Simulation summary

Calculations on the (110) surface plane of AuNi2Ir [Pmmm] (slab thickness = 8.7 Å) with DFT-PBE (remark: doubtful) yield a net magnetic moment of 0.41 μB/atom.